K3PS3 (R3m) by DFT (PBEsol) (remark: doubtful) -> electron band mass 1.10 m_e
Cd3Mg2O6Zn (P1) by r2SCAN+D4 -> electron band mass 0.22 m_e
MgN2Ti (Pmmn) by DFT (PBEsol) (remark: doubtful) -> electron band mass 0.33 m_e
Rb2Sb2SSe3 (P1) by r2SCAN+D3(BJ) -> electron band mass 0.53 m_e
FO3SSb (P21/m) by DFT-LDA -> electron band mass 1.19 m_e
ordered Zn0.5Cd0.5AlBr4 (P1) by HSE06+D3(BJ) -> electron band mass 0.56 m_e
Au2S4SiZn (I-42m) by DFT (PBEsol) (remark: doubtful: the gap is so narrow that the bands may be inverted) -> electron band mass 0.08 m_e
AlCs2H6Li (P-3m1) by WC -> electron band mass 0.43 m_e
K2Pd3Se4 (Fmmm) by DFT (PBEsol) -> electron band mass 0.54 m_e
ordered Mg0.75Zn0.25Se (P-43m) by r2SCAN meta-GGA -> electron band mass 0.20 m_e
Br2ClF4IRb4 (Amm2) by r2SCAN+SOC -> electron band mass 1.37 m_e
CdGeLi2S2Se2 (C2) by MS-PBEl -> electron band mass 0.24 m_e